DFT results

Crystal & System & Method & Remark & Result \\
\hline
deposition of solid Ru from RuO$_4$ vapor with release of 2 O$_2$(g) & - & CCSD(T) with measured sublimation enthalpies & - & change in enthalpy on reaction, ΔH, at 298 K 2.19 eV \\
amorphous InGaZnO$_4$ with a low mass density of 5.53 g cm⁻³ & Zn atom (bonded to 4 O; 2.96 Å from the defect) at interstitial H (charge +1; as a hydroxyl; nearest metals In at 2.6 Å, In at 2.7 Å, Zn at 2.8 Å, Zn at 3.0 Å and In at 3.1 Å) & DFT (r2SCAN) & such values missed their lab check; a learned potential made the glass & C_Q(⁶⁷Zn) -24.1 MHz; η$_Q$ 0.62 \\
hydroxylated α-Al2O3(0001), with 15.3 bridging OH per nm² & Mo atom (in F4HMoO; bonded to 4 F and O, and to O of the surface) of the adsorbed product of the step O-MoF5* + H2O → O-MoF4(OH)* + HF (earlier: MoF6 binds at O-H and loses F as HF), coverage 0.73 per nm² & r2SCAN+rVV10 & the product may have lower forms & distance from Mo to its nearest bonded F neighbour 1.84 Å; longest Mo-F bond distance 1.90 Å; molybdenum–oxygen bond length 1.93 Å; molybdenum–oxygen bond distance to the surface 1.75 Å; height along the surface normal, measured from the adsorbate-free slab's topmost heavy atom 2.3 Å \\
one Ta-for-Si substitution 4.6 Å deep in NiSi$_2$(111) with Si termination & - & BEEF-vdW on rescaled rev-vdW-DF2 geometries & the same calculation in rev-vdW-DF2 missed its lab check on pure metals & substitutional energy of Ta at the Si site (μ_Ta and μ_Si from the pure solids) 0.81 eV \\